DFT results

With PBE, we obtain for a Hf dopant on a Ti site (HfTi) in A15 PtTi3 (1/24 substitution) (remark: doubtful: it includes the strain energy of another functional's geometry) a substitution energy of 0.24 eV.

With PBE+D3(BJ), we obtain for an Al dopant on a Ga site (AlGa) (site 1 of 4) in ordered GaSe0.75S0.25 (P3m1) (1/16 substitution) (remark: doubtful) a substitution energy of -0.42 eV.

With PBE, we obtain for a Cl dopant on a S site (ClS) (next to 4 Zn) in ZnMgSSe (P3m1) (1/12 substitution) a substitution energy of 1.12 eV.

Calculations on a Si dopant on a Ga site (SiGa) in AlGaCu2O4 (P-3m1) (1/4 substitution) with MACE-MPA-0+D3(BJ) (machine-learned potential) yield a substitution energy of -1.61 eV.

Calculations on a Ge dopant on a Si site (GeSi) (next to 3 Hf, 2 Si and 4 Zr) in ordered Zr0.5Hf0.5Si (P2_1/m) (1/16 substitution) with MACE-MPA-0 (machine-learned potential) yield a substitution energy of 0.37 eV.

Calculations on a Zn dopant on an Al site (ZnAl) in AlIn2ScO6 (R3) (1/4 substitution) with MACE-MPA-0 (machine-learned potential) yield a substitution energy of 4.88 eV.

With LDA, we obtain for a W dopant on a Nb site (WNb) in NbP (I4_1md) (1/18 substitution) a substitution energy of 1.00 eV.

With PBE, we obtain for substitutional Sb (SbSi) (site 2 of 2) in Si-XII (1/32 substitution) (remark: doubtful) a substitution energy of 0.92 eV.